First-principles data

formula	symmetry	case	functional	remark	result
P21/c Hf$_{0.5}$Zr$_{0.5}$O$_2$ co-doped with 6.25% La and 6.25% Ga on the cation sublattice, charge-compensated by vacancies on 3.12% of O sites	-	zero stress, one Hf$_{14}$Zr$_{14}$La$_2$Ga$_2$O$_{62}$ special quasirandom structure (SQS)	DFT-HSE06	not checked against measurements	shortest lattice parameter of the pseudocubic cell 5.158 angstrom; intermediate pseudocubic lattice constant 5.196 angstrom; long-axis lattice parameter of the pseudocubic cell 5.322 angstrom
Si(110), with one H on each top Si atom, after replacing 7.2 H per nm² by Br	-	reaction H(surface) + HBr(g) → Br(surface) + H2(g), 1.25 nm² cell	rev-vdW-DF2//r2SCAN+rVV10	r2SCAN+rVV10 missed its lab check on metals; a rebuilt layer, which a real surface needn't reach	average reaction energy from zero to this coverage -0.71 eV; incremental reaction energy, averaged from 4.8 per nm² up to this coverage -0.47 eV
clean (010) face of orthorhombic NiSi (Pnma, shortest axis b)	-	C atom (bonded to H, N and C, and to Si of the surface) of intact adsorbed pyridine, θ = 0.89 nm⁻²	PBEsol ΔSCF on r2SCAN+rVV10 geometries	its lab check passed, but had no case like this; the thin slab distorts; the surface is metastable, as it has a lower form	C 1s BE (vs. E$_F$, one-point calibration to experiment) 285.32 eV
reaction in which two HF molecules split the Si–C bond of SiF$_3$–CH$_3$ (a cluster model of a low-dielectric-constant organosilicate) in water	-	associative mechanism, 3 additional explicit waters, preformed etchant complex at 1 mol/L	ωB97M-V/C-PCM//B3LYP-D4	this method missed its lab check	Gibbs free energy of the reactant complex relative to the separated reactants at 25 °C 37.8 kJ/mol; ΔG at 25 °C from the separated reactants to the first transition state (Si–F bond formation with hydrogen transfer) 56.1 kJ/mol; ΔG(INT) vs. separated reactants (adduct, 25 °C) 51.3 kJ/mol; Gibbs energy of the second transition state relative to the separated reactants (Si-F forms, Si-C breaks and H transfer, 25 °C) 154.6 kJ/mol; ΔG$_{PC}$ relative to isolated reactants (T = 25 °C) -76.6 kJ/mol
H$_2$(ads) → 2 H(ads) on Mo(110) covered with 2.9 (CH$_3$)$_3$CN nm⁻²	-	slab area 1.75 × 10⁻¹⁴ cm² per cell	rev-vdW-DF2	not checked against measurements; an adsorbed state may be short-lived; it may split as it lands	reaction energy E$_{rxn}$, non-interacting separate adsorbates -1.16 eV
α-quartz SiO$_2$	P3$_2$21, no. 154	($\mathrm{V_{Si}}$ + $\mathrm{V_{O}}$) complex, charge -1, spin 1/2, about C1 symmetry, nucleus: O with 2 Si at 1.60 to 1.65 Å, 2.7 Å from the atom with the most spin	PBEsol on HSE06 geometries	-	¹⁷O A$_{iso}$ -7.19 MHz; anisotropic ¹⁷O hyperfine coupling constant b (A∥ = a + 2b) -2.17 MHz; ¹⁷O quadrupolar coupling constant C$_Q$ -5.37 MHz; Voronoi atomic spin population ρ 0.013 electrons
single Pt atom adsorbed on a free-standing β-arsenene monolayer	-	-	r2SCAN+rVV10	depends on the cell's size; the same atoms are lower as another defect; such values missed their lab check	(+1/0) level relative to the valence band maximum -0.24 eV; (+1/0) level's depth below the conduction band minimum 2.16 eV; ε(+1/0) − E$_{vac}$ -5.91 eV
single selenium atom adsorbed on a suspended GaSe monolayer	-	-	DFT-HSE06	the same atoms are lower as another defect; such sites, shapes and spins missed their lab check	μ$_{spin}$, net, at charge +2 0.0 Bohr magnetons; μ$_{spin}$, net, at charge +1 1 Bohr magnetons; μ$_{spin}$, net, at charge 0 0.0 Bohr magnetons; μ$_{spin}$, net, at charge -1 1 Bohr magnetons; μ$_{spin}$, net, at charge -2 0.0 Bohr magnetons